{"formula": "hydroxylated α-Al₂O₃(0001) with a bridging OH density of 15.3 nm⁻²", "case": "band of the Al-O stretch of OH bonded to two Al (one mode per cell) at the reacting site after the step O-H* + RuCp2 → O-Ru(C5H5)* + CpH, supercell cross-section 1.4 nm²", "xc": "rev-vdW-DF2", "remark": "such values missed their lab check in r2SCAN+rVV10; the product may have lower forms; less sure, as it couples to atoms that were held", "harmonic wavenumber [cm-1]": 616}
{"formula": "triclinic Ge₄SSe₃", "sg": "P-1", "case": "Ge-site Gd, ordered alloy, Wyckoff 2i, site coordination 1 S + 2 Se, d_avg = 2.53 Å", "xc": "r2SCAN+rVV10", "distance from the Gd atom to its nearest neighbour, S (charge +1) [Å]": 2.80, "displacement of the Gd atom from the lattice site (charge +1) [Å]": 0.55}
{"formula": "amorphous In-Ga oxide (In:Ga = 1:5)", "case": "O atom (bonded to 1 In and 2 Ga; 3.31 Å from the defect) at an O vacancy with two H 3.9 and 4.1 Å away (charge 0; as two H on metals; the missing O was bonded to 3 Ga; the metals nearest to the vacant site are Ga at 2.1 Å, Ga at 2.1 Å, Ga at 2.8 Å, Ga at 2.9 Å and Ga at 2.9 Å)", "xc": "LAK on r2SCAN geometries", "remark": "such values missed their lab check; a learned potential made the glass; includes a lasting rearrangement of the glass", "quadrupole coupling C_Q of ¹⁷O [MHz]": 4.77}
{"formula": "gallium zinc oxide (amorphous, 2 Ga per 1 Zn)", "case": "Ga atom (neighbours O at 1.78, 1.85 and 1.86 Å; H at 1.57 Å; nearest metal Zn at 2.83 Å; 1.57 Å from the defect) at an O vacancy holding two H (charge 0; as two H on metals; the missing O was bonded to 2 Ga and 1 Zn; nearest metals Ga at 1.7 Å, Zn at 1.8 Å, Ga at 2.1 Å, Ga at 3.0 Å and Ga at 3.3 Å)", "xc": "r2SCAN ΔSCF", "remark": "not checked against measurements; a learned potential made the glass", "core-level Ga 2p binding-energy shift (relative to its element's mean in the defect-free film) [eV]": -0.71}